First-principles data

rhombohedral La$_{2}$ZnPtO$_{6}$ in R$\bar{3}$; HSE06; calculated band gap: 3.53 eV
orthorhombic Ga2Se3 in Imm2, Al substituting for Ga, 1 in 18; HSE06; calculated widest gap near the Fermi level: 1.679 eV; calculated gap between filled and empty levels: 1.679 eV; vs observed: undoped Ga2Se3 (β, Cc): band gap 2.04 eV (77 K, indirect, electroabsorption)